First-principles data

When ordered AlSe0.75S0.25 in P3m1 is calculated with PET-OMAD-S+D3(BJ) (machine-learned potential) (remark: without LO-TO splitting), the maximum zone-center phonon frequency (no LO-TO splitting) is 466 cm⁻¹.
When Nb2PtNiSi2 in R-3m (on the lattice of Nb2CoNiSi2) is calculated with TPSS, the N(E) within ~0.2 eV of EF is 0.681 states/eV per atom.
When Li6NCl3 in I4/m is calculated with PET-OMat-S (machine-learned potential) (remark: without LO-TO splitting), the maximum zone-center phonon frequency (no LO-TO splitting) is 671 cm⁻¹.
When CoCu in P63/mmc (+1.6% uniaxial strain along [1-100], other dimensions held) is calculated with DFT (PBE), the calculated band gap is 0.00 eV.